DFT results

HSE06+BSE run on orthorhombic BNH₅I in Cmc2₁, #36 finished: median photon energy hν for optical transitions = 7.292 eV
SevenNet-0 (machine-learned potential) run on rhombohedral Zn₂Hf₇O₁₆ in R3̄, #148 finished: bulk modulus K = 182 GPa
BLYP run on hexagonal Ca₂Ag in P6̄2m, #189 finished: theoretical E_g = 0.0 eV
HSE06 run on hexagonal FeIr₃ in P6₃/mmc, #194, at the lattice parameters of WIr₃ finished: theoretical E_g = 0.0 eV
vdW-DF2 run on trigonal In₂Sb₇ in P3̄1m, #162 (remark: doubtful) finished: DOS near E_F (about ±0.2 eV) = 0.443 states/eV per atom
PBEsol run on tetragonal V₄Mn₅ in I4/mmm, #139 finished: DOS near E_F (about ±0.2 eV) = 0.968 states/eV per atom
HSE06 run on tetragonal Pd₂NiIn in P4/mmm, #123, at the lattice parameters of Pd₂AuIn finished: DOS near E_F (about ±0.2 eV) = 0.543 states/eV per atom, near-E_F spin polarization = -64.71 %, arithmetic mean of the Voigt and Reuss shear moduli = 39.43 GPa, Hill-averaged Young's modulus = 103.6 GPa, elastic stiffness c11 = 142.3 GPa, elastic stiffness c12 = 60.67 GPa
HISS run on hexagonal Mn₂CSb in P6₃/mmc, #194 (remark: doubtful: it relaxed to a cell whose proportions differ from the given one's by over 8%) finished: magnetization M = 2.2 μ_B/atom